First-principles data

Compound, Space group, System, Functional, Remark, Result
ZrHfS2TeSe, Pm, superlattice period 1 + 1, PBE+D3(BJ), -, calculated density 6.058 g cm⁻³; average nearest-neighbor distance 2.614 Å; lattice parameter a 6.226 Å; length of lattice vector b 3.710 Å; unit-cell edge length c 6.416 Å; conventional unit-cell parameter β 91.60 deg
Ti2TaNbSi2Ge2, Pmm2, 1 + 1 superlattice, PBE, -, calculated electronic band gap 0.00 eV
WSTe, -, "sheet, two layers, turned 180°, S over a hollow", HSE06@PBE, -, calculated smallest valence-to-conduction band gap at the same k-point 1.153 eV
Ge2N2O, Cmc21, -, r2SCAN, -, effective mass of electrons 0.32 m₀
HfSTe, -, "nanosheet, bilayer, parallel stacking, S over Hf", LDA, -, vacuum work function 5.51 eV
Ag5CuIn2, Pmm2, -, PET-MAD-S 1.6 (machine-learned potential), -, bulk modulus B 82 GPa
Bi2SSe2, -, "sheet, two layers, parallel, Se over S", PBE+D3(BJ), -, calculated smallest valence-to-conduction band gap at the same k-point 0.563 eV
CoNiSi4, P4/mmm, -, PET-OMat-S (machine-learned potential), -, enthalpy of formation -0.43 eV per atom
bismuth selenide, -, "nanosheet, parallel-stacked bilayer, Se on top of Se", PBE+D3(BJ), -, adhesion energy between the two layers 0.222 J/m²
gallium selenide, -, "nanosheet, two monolayers stacked with a 180° twist, selenium above gallium", PBE+D3(BJ), -, valence band maximum below the vacuum level 5.49 eV
bismuth sulfide, -, nanosheet, HSE06+D3(BJ), -, calculated electronic band gap 1.76 eV
LiMg, P-3m1, 4 + 4 superlattice, LDA (VWN), -, density of electronic states g(E) within roughly 0.4 eV on either side of the Fermi level 0.426 states/eV per atom
Hf2SrBaO6, P4/mmm, -, PBEsol, -, V/N 14.2 Å3/atom
InTe, -, sheet, HSE06, -, calculated smallest valence-to-conduction band gap at the same k-point 2.351 eV
HgCdO2, P4/mmm, superlattice period 1 + 1, PBE, "doubtful: the average over energy may be far from the value at the Fermi level itself, and can even change the other way", density of electronic states g(E) within roughly 0.4 eV on either side of the Fermi level 0.127 states/eV per atom
YLaCF, R3m, superlattice period 1 + 1, LDA, -, V/N 16.7 Å3/atom